Computed values

Compound, Space group, Method, Result
tetragonal VTaCu6S8, "P-4m2, No. 115", r²SCAN, mean Bader charge (Cu) 0.51 e; mean Bader charge (Ta) 1.86 e; mean Bader charge (V) 1.48 e; mean Bader charge (S) -0.80 e
rhombohedral Bi2ZnK2Cs2, "R-3m, No. 166", r²SCAN+rVV10, volume 48 Å³/atom